- trigonal ordered Si$_{0.5}$Ge$_{0.25}$Sn$_{0.25}$ (P3m1): DFT-PBEsol formation enthalpy 0.13 eV atom⁻¹
- SnGeSeTe (R3m): DFT-PBEsol calculated largest eigenvalue gap in the neighborhood of the Fermi level 0.269 eV, calculated HOMO-LUMO gap 0.269 eV
- monoclinic O$_3$TiZn (C2/m): MACE-MPA-0+D3(BJ) (machine-learned potential) Voigt–Reuss–Hill shear modulus 69.80 GPa, Young's modulus (Voigt–Reuss–Hill average) 176.2 GPa, highest Gamma-point phonon wavenumber of the calculated cell 747.1 1/cm
- B1 HLi, magnesium substitutional on lithium (MgLi), 1 out of 27: PET-OMAD-S (machine-learned potential) energy of substitution 0.57 eV